Calculated properties

PET-OMat-S (machine-learned potential) gives YbTlSe2 (No. 194) an atomic volume of 28.7 Å³/atom.
PBEsol predicts that In2Cu5 (No. 66) has an atomic volume of 14.3 Å³/atom.
r2SCAN predicts that cubic perovskite AgNiF3 (Pm-3m) has an atomic volume of 12.2 Å³/atom.
PBEsol predicts that Mn4TiSc (No. 216) (spins tetrahedral) has an atomic volume of 12.8 Å³/atom.
PBEsol predicts that CoCu (P-3m1) (at 15 GPa) has an atomic volume of 10.2 Å³/atom.
r2SCAN predicts that InGa2BSb4 (R3m) has an atomic volume of 27.7 Å³/atom.
PBEsol predicts that Zr2Ta2FeCo (P4212) has an atomic volume of 16.3 Å³/atom.
r2SCAN+D3(BJ) gives PtHf2S2Se4 (No. 8) (+1% uniaxial strain along [001]) an atomic volume of 23.3 Å³/atom.